First-principles data

With r2SCAN, we obtain for the (111) surface of Mn2CoAlC (space group P4/mmm) a surface energy of 1.96 J/m2.
With r2SCAN, we obtain for the (010) surface of Ca9Nb7O24 (space group P-1) a surface energy of 1.23 J/m2.
Calculations on the (10-2) surface plane of As₂TeSeS (space group P2₁/m) with r2SCAN+rVV10 (remark: perhaps lowered by a distortion) yield a surface energy of 0.18 J/m2.
Calculations on the (001) surface plane of Sb₅B₂₄O₂N₂₂Br₆F (space group P1) with r2SCAN+rVV10 yield a surface energy of 0.14 J/m2.
With r2SCAN, we obtain for the (210) surface of LaMgCu4 (space group F-43m) a surface energy of 1.26 J/m2.
Calculations on the (101) surface plane of Ga₇Ni₁₂GeAs₄ (space group P1) (non-spin-polarized) with r2SCAN yield a surface energy of 1.45 J/m2.
With r2SCAN, we obtain for the (100) surface plane of ZnBeSe₂O₈ (space group P-4) a surface energy of 0.44 J/m2.
With r2SCAN+D4, we obtain for the (010) surface plane of BiAgLi₂ (space group Pnma) a surface energy of 0.58 J/m2.
Calculations on the (20-1) surface plane of PdMn₃P₄ (space group P2₁/m) with r2SCAN yield a surface energy of 1.01 J/m2.
With PBEsol, we obtain for the (011) surface plane of MnMoC (space group P2₁/c) a surface energy of 2.95 J/m2.
With r2SCAN, we obtain for the (311) surface plane of c-BAs (remark: may be polar) a surface energy of 1.94 J/m2.
With r2SCAN, we obtain for the (101) surface plane of chalcopyrite MgSiN₂ a surface energy of 2.71 J/m2.
With r2SCAN+rVV10, we obtain for the (11-23) surface plane of RuMnTc₃V₃ (space group R3m) a surface energy of 3.47 J/m2.
Calculations on the (100) surface plane of CdHgSi₂P₄ (space group I-4) with r2SCAN+rVV10 yield a surface energy of 1.10 J/m2.
With r2SCAN, we obtain for the (001) surface of Mn2FeCuN (space group P4/mmm) a surface energy of 1.80 J/m2.
Calculations on the (151) surface plane of CoFe₄B₃ (space group Cmcm) with r2SCAN yield a surface energy of 2.40 J/m2.
With r2SCAN, we obtain for the (3-2-12) surface plane of Ga₄Ni₃V₁₂N₄S (space group R3) (non-spin-polarized) a surface energy of 2.44 J/m2.
With r2SCAN, we obtain for the (211) surface plane of AlSiAsTe (space group F-43m) (remark: may be polar) a surface energy of 0.27 J/m2.
With r2SCAN, we obtain for the (01-15) surface of Sr4Tc5O15 (space group R-3m) a surface energy of 1.21 J/m2.
Calculations on the (010) surface of LiCd2InTe4 (space group Pmn21) with r2SCAN yield a surface energy of 0.26 J/m2.
Calculations on the (210) surface plane of BaCl₂ (space group P4₂/mnm) with r2SCAN+rVV10 (remark: perhaps lowered by a distortion) yield a surface energy of 0.23 J/m2.
With r2SCAN, we obtain for the (11-23) surface plane of AlFeMn (space group P6₃/mmc) (remark: perhaps lowered by a distortion) a surface energy of 1.94 J/m2.
With r2SCAN, we obtain for the (121) surface plane of AlFe₂Mn₂B₄ (space group Immm) a surface energy of 2.14 J/m2.
With r2SCAN+rVV10, we obtain for the (110) surface plane of TlKBr₄ (space group P2₁2₁2₁) a surface energy of 0.20 J/m2.